Simulation summary

r2SCAN+rVV10 gives TlSn2Br5 [I4/mcm] an average on-site IFC (Tl) of 17 N/m, an average on-site IFC (Sn) of 55 N/m and an average on-site IFC (Br) of 44 N/m.